DFT results

compound & symmetry & system & theory & result \\
\hline
TlPdF3 & Pm-3m & - & r²SCAN & average DOS within approximately ±0.2 eV of the Fermi level 0.288 states/eV per atom; arithmetic mean of the Voigt and Reuss shear moduli 20.10 GPa; Young's modulus E in the Hill approximation 55.90 GPa; C11 128.1 GPa; C12 63.36 GPa; C44 14.47 GPa \\
SnNbMoS$_{6}$ & P3m1, #156 & - & HSE & average DOS within approximately ±0.2 eV of the Fermi level 0.244 states/eV per atom \\
CoRuAl & I4mm & - & LDA (VWN) & average DOS within approximately ±0.2 eV of the Fermi level 1.034 states/eV per atom; average v$_{F}$ 2.379 10⁵ m/s; spin polarization near E$_{F}$ -9.28 %; maximum local spin moment 1.287 μ_B \\
Ni$_{2}$AuSn$_{4}$ & R-3m, #166 & at a pressure of 2.5 GPa & MS-PBEl & average DOS within approximately ±0.2 eV of the Fermi level 0.341 states/eV per atom \\
V$_{2}$MoNi & P4/mmm, #123 & at a pressure of 6 GPa & WC & average DOS within approximately ±0.2 eV of the Fermi level 1.257 states/eV per atom; average v$_{F}$ 2.453 10⁵ m/s \\
Mg3Pd4Ga2 & P-3m1 & +2.4% biaxial strain in the (0001) plane & r2SCAN+SOC & average DOS within approximately ±0.2 eV of the Fermi level 0.346 states/eV per atom; average in-plane stress (σ$_{xx}$ + σ$_{yy}$)/2 (tensile > 0) 4.982 GPa \\
HfNi$_{3}$ & Pmmn, #59 & - & LDA & average DOS within approximately ±0.2 eV of the Fermi level 0.461 states/eV per atom \\
Ti$_{4}$SnC$_{2}$Se & P-6m2, #187 & at a pressure of 20 GPa & LDA & average DOS within approximately ±0.2 eV of the Fermi level 0.392 states/eV per atom \\
Rh$_{3}$Ni$_{3}$Cu & Cm, #8 & keeping the Co$_{3}$Ni$_{3}$Cu lattice & HSE12s & average DOS within approximately ±0.2 eV of the Fermi level 0.648 states/eV per atom \\
V$_{4}$MnRu & P4/mmm, #123 & [100], [001] shear strain component = +4.5% & BLYP & average DOS within approximately ±0.2 eV of the Fermi level 0.666 states/eV per atom \\
MnRu$_{5}$Ga$_{4}$ & P4/mmm, #123 & keeping the MnCo$_{5}$Ga$_{4}$ lattice & r²SCAN & average DOS within approximately ±0.2 eV of the Fermi level 0.561 states/eV per atom; spin polarization near E$_{F}$ 17.29 %; arithmetic mean of the Voigt and Reuss shear moduli 175.4 GPa; Young's modulus E in the Hill approximation 461.2 GPa; C11 567.0 GPa; C12 333.4 GPa \\
BiGaSe$_{2}$Te & R3m, #160 & at a pressure of 8 GPa & r2SCAN+D4 & average DOS within approximately ±0.2 eV of the Fermi level 0.185 states/eV per atom \\